HfZrSi2O8 (space group Pm) (on the lattice of HfZrTi2O8) was studied in r²SCAN, where its calculated minimum direct band gap equals 4.787 eV.
In3TeSeS (space group Cm) was studied in PBE+D3, where its calculated minimum direct band gap equals 0.379 eV.
Within GGA-PBEsol, ZnAlPS (space group R3m) is found to have a calculated minimum direct band gap of 1.967 eV.
Cs2NaAuCl6 (space group I4/mmm) (+2.4% biaxial strain in the (110) plane) was studied in GGA-PBEsol, where its calculated minimum direct band gap equals 1.091 eV.
Within GGA-PBE, Hf2GeSiO8 (space group P3m1) is found to have a calculated minimum direct band gap of 3.852 eV.
CdI2-type SnSe2 (-0.75% uniaxial strain parallel to [1-100]) was studied in GW (G0W0@PBEsol), where its calculated minimum direct band gap equals 1.350 eV. As measured, unstrained SnSe2 (CdI2 type, P-3m1) has a smallest direct gap of 1.97 eV (single crystal, 77 K, allowed direct transitions, optical absorption edge).
Within revPBE, Cu4In3AlO8 (space group P2/m) is found to have a calculated minimum direct band gap of 0.683 eV.
CsAlH4 (space group I-4m2) was studied in HSE06@PBE, where its calculated minimum direct band gap equals 5.594 eV.